First-principles data

Au2CuZr6 (Fmmm, orthorhombic) | GGA-PBEsol | bulk modulus K 126 GPa
ReSc3C4 (001) surface (Immm, orthorhombic) | r²SCAN | surface energy γ 1.88 J/m2
CsMgP (P4/nmm) | r²SCAN | bulk modulus K 22 GPa
Sn3Sc2Br12 (P2_1/m, monoclinic) | r2SCAN+rVV10 | shear modulus 6 GPa | Young's modulus of elasticity 16 GPa
Bi4Cu3La3 (I-43d, cubic) | HSEsol | theoretical band gap 0.51 eV
V5CrF24 (P2, monoclinic) | r2SCAN+rVV10 (remark: the magnetic order is undecided) | total magnetic moment per atom 0.00 μB per atom
LiYAlPN4 (I-4) | r²SCAN | formation energy -1.35 eV atom⁻¹
Li2Mg2SiTeS4 (Imm2) | HSE | theoretical band gap 2.72 eV
MgOHF (Pnma, orthorhombic) | r²SCAN | theoretical band gap 5.73 eV
V5B6 (Cmmm), (131) surface | r²SCAN | electron work function 4.66 eV
Zn3BO3F3 (P6_3/m, hexagonal) | r²SCAN | shear modulus 47 GPa | Young's modulus of elasticity 124 GPa
Ru3Sc5 (10-10) surface (P6_3/mcm, hexagonal) | r²SCAN (remark: on the Sc side of (10−10), C next to Sc, H to Ru and Sc) | activation barrier E_a for dissociative adsorption of CH4(g) calculated with the r2SCAN functional 0.56 eV | CH4 dissociation barrier relative to the adsorbed molecule at the r2SCAN level 0.69 eV | r2SCAN saddle-point energy for CH4 dissociation 0.56 eV | adsorption energy ΔE_ads of CH4 dissociated into neighboring fragments, calculated with r2SCAN -0.64 eV
SmUN2 (R-3m) | r²SCAN | theoretical density 11.23 g/cm^3 | energy above the convex hull of competing phases 25 meV/atom | DOS(E_F) 0.41 per eV per atom
WTe2S2O15 (100) surface (Cc, monoclinic) | r2SCAN+D4 | surface energy γ 0.09 J/m2
NbRbTe2 (P6_3/mmc, hexagonal) | HSE | theoretical direct band gap 0.91 eV | theoretical SOC-corrected band gap 0.78 eV
PdNi4TaTe2 (I4/mmm, tetragonal) | r²SCAN | atomic volume 17.8 Å³/atom